1. monoclinic Ag2CdSnTe3S (space group Cm, No. 8): r²SCAN+rVV10 electron mass (at 17° from a) 0.080 m_e, electron mass (along b) 0.097 m_e, electron mass (at 17° from the normal to the ab plane) 0.10 m_e
2. (H3O)BF4 (space group P-1): r²SCAN+rVV10 electron mass (at 7° from [111]) 0.58 m_e, electron mass (at 19° from [11−1]) 0.61 m_e, electron mass (at 9° from [1−10]) 0.65 m_e
3. triclinic BaSr2Ge3S9 (space group P-1, No. 2): r²SCAN+rVV10 electron mass (at 10° from [110]) 0.92 m_e, electron mass (at 21° from [1−10]) 2.1 m_e, electron mass (at 11° from c) 3.6 m_e
4. KLiSeF6 (space group P312): DFT-r2SCAN electron mass (in the ab plane) 1.7 m_e, electron mass (along c) 2.7 m_e
5. orthorhombic Ag3NbO4 (space group Pmn21, No. 31): DFT-r2SCAN electron mass (along a) 1.1 m_e, electron mass (along c) 1.5 m_e, electron mass (along b) 2.2 m_e
6. monoclinic CrVSe3 (space group P21/m, No. 11): DFT-r2SCAN electron mass (at 2° from [10−1]) 0.93 m_e, electron mass (along b) 2.2 m_e, electron mass (at 21° from [101]) 7.2 m_e
7. monoclinic C5H10ClN3 (space group P21/c, No. 14): r²SCAN+rVV10 electron mass (at 2° from a) 1.6 m_e, electron mass (along b) 3.2 m_e, electron mass (at 2° from the normal to the ab plane) 13 m_e
8. triclinic (H3O)VF6 (space group P-1, No. 2): r²SCAN+rVV10 electron mass (at 6° from a) 23 m_e, electron mass (at 20° from [01−1]) 37 m_e, electron mass (at 14° from [011]) 48 m_e